Computed values

InAl$_{2}$AsSb$_{2}$ (No. 44); WC; K$_{0}$ 55 GPa
Ru$_{2}$Ni$_{3}$CuAl$_{6}$ (No. 99), neutral point defect Ni$_\text{Cu}$, 48-atom cell, from the pure elements; AM05 (remark: doubtful: it includes the strain energy of another functional's geometry); formation energy -0.80 eV
La$_{8}$Zn (No. 139); r2SCAN; atomic volume 33.8 Å³ per atom
Ba$_{2}$CdAsBi (100) surface (No. 36), 4.7 Å film; PBEsol; E$_{vac}$ − E$_{VBM}$ 2.49 eV
Mn3Ni (I4/mmm), (100) surface, 5.2 Å film; PBEsol (remark: doubtful); workfunction 4.55 eV
Ni4Au2Ag3 (C2/m); HSE06; DOS near E$_{F}$ (about ±0.4 eV) 0.245 states/eV per atom; electron spin polarization in an energy window around E$_{F}$ -8.01 %; largest single-site spin moment (m$_{max}$) 1.009 μ_B
MgTiPdIn (P4mm), Co substituting for Pd, 25% Co; BEEF-vdW; DOS near E$_{F}$ (about ±0.4 eV) 0.745 states/eV per atom
BaSrPBr (11$\bar{2}$0) surface (No. 160), 4.5 Å film; PBEsol+D3(BJ); EA 1.94 eV
La$_{2}$Pd$_{4}$InAl (No. 164); WC; computed E$_{g}$ 0.00 eV
zinc sulfide (No. 8), point defect Ru$_\text{Zn}$ (site 3 of 5), 1 in 15; PBEsol (remark: doubtful: a missing or small moment may come from starting with too little spin, or none); net spin magnetization integrated over the cell 2 μ_B; largest single-site spin moment (m$_{max}$) 0.995 μ_B
Ba$_{2}$Pt$_{6}$SnGe (No. 12), neutral point defect V$_\text{Pt}$ (site 1 of 2), 30-atom cell; mBEEF; DOS near E$_{F}$ (about ±0.4 eV) 0.356 states/eV per atom
CsRb$_{4}$Br$_{5}$ (110) surface (No. 139), 13.9 Å film; r²SCAN+D3(BJ); EA 1.07 eV
WSi$_{5}$C$_{5}$N (No. 1), far pair; PBEsol; DOS near E$_{F}$ (about ±0.4 eV) 0.444 states/eV per atom
Cd$_{3}$ZnSn$_{2}$O$_{8}$ (No. 44); vdW-DF2; computed largest eigenvalue gap in the neighborhood of the Fermi level 0.453 eV; computed HOMO-LUMO gap 0.453 eV
CaGe$_{3}$S$_{4}$ (No. 6), neutral point defect V$_\text{S}$ (site 4 of 4), 32-atom cell; rVV10; average outward breathing displacement of the defect's nearest neighbours -0.408 angstrom; maximum host-atom displacement 1.617 angstrom
Ag$_{3}$PSe$_{4}$ (No. 31), vanadium incorporated on the Ag sublattice (site 1 of 2), 16.7% V; r2SCAN; mean distance between the dopant and its 6 nearest neighbours 2.767 angstrom; ΔV/V (per-atom volumes) 4.962 %
uranium dibismuthide (100) surface (No. 129), 8.8 Å film; LDA (remark: not the ground state); net spin moment 0.72 μB/atom
scheelite YLF (001) surface, 13.3 Å film; vdW-DF-cx; EA 1.41 eV
Ir8Rh2Co (C2/m), (001) surface, 5.8 Å film; BLYP (remark: doubtful); workfunction 4.32 eV
RuNi$_{4}$Al$_{5}$ (110) surface (No. 83), 13.6 Å film; HSE06; DOS near E$_{F}$ (about ±0.2 eV) 0.286 states/eV per atom
Sc6PtSe5 (C2/m), neutral Se vacancy (site 3 of 3), 36-atom cell, from the pure elements; r2SCAN; formation energy 4.63 eV
BaCu2Al, (10-10) film, about 7 Å thick (on the ordered crystal's own axes), with Au for the outermost Cu; PBEsol; workfunction 3.35 eV
CoNiCu (P4mm); r2SCAN; aggregate shear-wave velocity V$_{S}$ 2.324 km/s; Debye temperature from elastic constants 351.9 K
PdAg$_{5}$Sn$_{2}$ (11$\bar{2}$0) surface (No. 156), 6.1 Å film; LDA; workfunction 4.42 eV
ScHfAu4 (C2/m), (010) surface, 5.3 Å film; r²SCAN+SOC; workfunction 4.11 eV
Ba$_{2}$IrO$_{3}$ (001) surface (No. 71), 13.3 Å film; BEEF-vdW; workfunction 1.88 eV
Mg$_{2}$FeTaO$_{6}$ (No. 146), neutral point defect V$_\text{O}$ (site 1 of 2), 40-atom cell; PBEsol (remark: not the ground state); net spin magnetization integrated over the cell 18 μ_B; largest single-site spin moment (m$_{max}$) 3.719 μ_B
WTe$_{3}$O$_{12}$ (No. 148); PBEsol (remark: doubtful: two programs disagree under PBEsol); formation energy -1.25 eV atom⁻¹
manganese aluminum (No. 221); r2SCAN; DOS near E$_{F}$ (about ±0.4 eV) 0.508 states/eV per atom; electron spin polarization in an energy window around E$_{F}$ -39.08 %; largest single-site spin moment (m$_{max}$) 3.377 μ_B; vs measured: MnAl (τ, P4/mmm): ordered moment = 1.94 μB (for Mn)
MgAg$_{3}$ZnGa (No. 11), neutral point defect Ag$_\text{Zn}$, 36-atom cell, from the pure elements; MACE-MPA-0 (machine-learned potential); formation energy 0.03 eV
H$_{2}$MnPCO$_{6}$ (No. 12), point defect Si$_\text{P}$, 1 in 4; HSE06; computed largest eigenvalue gap in the neighborhood of the Fermi level 3.003 eV; computed HOMO-LUMO gap 0.054 eV; net spin magnetization integrated over the cell 19 μ_B; largest single-site spin moment (m$_{max}$) 4.415 μ_B
TlGeI$_{3}$ (No. 62), point defect Pb$_\text{Tl}$, 1 in 8; LDA; substitution energy E$_{sub}$ 1.42 eV